Calculated properties

We ran Stillinger-Weber (force field) on ordered CdSe0.2Te0.8 [R3m, No. 160] and found that its bulk modulus is 45 GPa. When MgCd2STe2 [I-4m2, No. 119] is calculated with PET-OMAD-S (machine-learned potential), the bulk modulus is 43 GPa. When molybdenum borocarbide (Mo2BC) [Amm2, No. 38] is calculated with PBEsol, the bulk modulus is 343 GPa. When Hf2PbSiO8 [Cmm2, No. 35] is calculated with PBEsol, the bulk modulus is 212 GPa. We ran r²SCAN on ordered In0.2Al0.8P [I-4, No. 82] and found that its bulk modulus is 86 GPa. When Ba2LiCu [P4/mmm, No. 123] is calculated with PBEsol, the bulk modulus is 16 GPa. When ruthenium monosilicide (RuSi) [P4/nmm, No. 129] is calculated with PBEsol, the bulk modulus is 226 GPa. When LiCa4Ga3N6 [Im-3m, No. 229] is calculated with SevenNet-0 (machine-learned potential), the bulk modulus is 45 GPa. We ran LDA on MgGeTe2 [P6_3mc, No. 186] and found that its bulk modulus is 35 GPa. When BaMgPF [P4/nmm] is calculated with PBEsol, the bulk modulus is 52 GPa. We ran PBEsol on MgAl2GeN4 [I-42m] and found that its bulk modulus is 180 GPa. When TiNb2Ta2N5 [P3m1, No. 156] is calculated with PET-OMAD-S (machine-learned potential), the bulk modulus is 294 GPa. We ran LDA on ZnMoN2 [P6_3/mmc, No. 194] and found that its bulk modulus is 296 GPa. We ran PBEsol on ordered CaSe0.25Te0.75 [Cmmm, No. 65] and found that its bulk modulus is 43 GPa. We ran MACE-MPA-0 (machine-learned potential) on Y2SiTe [I41/amd] and found that its bulk modulus is 58 GPa. We ran PET-OMat-S (machine-learned potential) on ordered Sr0.5Ca0.5Ag [Amm2, No. 38] and found that its bulk modulus is 31 GPa. We ran PBEsol on CsRbAuI [F-43m, No. 216] and found that its bulk modulus is 14 GPa. We ran PBEsol on Ca2LaCu [P4mm, No. 99] and found that its bulk modulus is 27 GPa. When LaPdAs [I4_1md, No. 109] is calculated with HSE06, the bulk modulus is 100 GPa. We ran PET-OMat-S (machine-learned potential) on SnGe3Si2N8 [R-3m, No. 166] and found that its bulk modulus is 223 GPa. When LiAgAl2Se4 [I-42m] is calculated with PBEsol, the bulk modulus is 50 GPa. We ran LC-ωPBE on AgCuAl2Se4 [I-4] and found that its bulk modulus is 71 GPa. When Ba2AlGeP [P2_1/m, No. 11] is calculated with PET-OMAD-S (machine-learned potential), the bulk modulus is 34 GPa. When K4Na2AsBi [P-6m2, No. 187] is calculated with PBEsol, the bulk modulus is 15 GPa.